Calculated properties

[GGA-PBEsol] L12 PtNi3 (space group Pm-3m), (111) surface, 8.3 Å film: net moment = 0.63 μB per atom
[LDA] B2PN (space group P-4m2): shear modulus (Hill average) = 227.0 GPa, Young's modulus (Hill average) = 516.4 GPa
[GGA-PBEsol] Co2Al3 (space group C2/m, monoclinic): energy of formation = -0.37 eV per atom
[AM05] Zr4CN3 (11-20) surface (space group R-3m, rhombohedral), film 8.2 angstroms in thickness: work function = 2.38 eV
[GGA-PBE] PtPdSi2 (010) surface (space group Pmc21, orthorhombic), film 6.0 angstroms in thickness: work function = 4.96 eV
[GGA-PBE] SnSi2Ge3 (11-20) surface (space group P3m1, trigonal), slab thickness 4.1 Å, H-passivated: ionization potential = 4.95 eV
[HSE06] TaVO5 (space group Pnma, orthorhombic), neutral interstitial H atom (H_i), 28-site supercell: calculated widest gap near the Fermi level = 3.190 eV, calculated gap between filled and empty levels = 3.190 eV, net spin moment of the cell = 1 μB, largest spin moment on one atom = 0.380 μB
[PET-OMAD-S (machine-learned potential)] Cd2HgSeTe2 (space group P3m1, trigonal): bulk modulus = 43 GPa
[SevenNet-0 (machine-learned potential)] SnCuO2 (space group P4mm), sheet, 1 layer (remark: doubtful: it includes the strain energy of another functional's geometry): energy of formation = -0.89 eV per atom
[GGA-PBE] ordered Sn0.25Si0.75 (space group P3m1, trigonal), neutral vacant Sn site (Vac_Sn), Sn-rich limit, 36-atom supercell (remark: doubtful): defect formation energy = 1.98 eV
[PBE+D3(BJ)] ordered In0.5Ga0.5AlO3 (space group Cm, monoclinic), Al-site Hg (Hg_Al) (6-fold site), 1 out of 6 (remark: doubtful: a missing or small moment may come from starting with too little spin, or none): net spin moment of the cell = 0.000 μB, largest spin moment on one atom = 0.000 μB
[GGA-PBE] CdHg2SeTe2 (space group P3m1), (11-20) surface, 9.2 Å film: ionization potential = 5.19 eV